Computed values

DFT (r2SCAN) predicts that K2TiSi6O15 in P-1, triclinic has a shortest Si–O distance of 1.58 Å, a shortest Ti–O distance of 1.94 Å and a shortest K–O distance of 2.81 Å.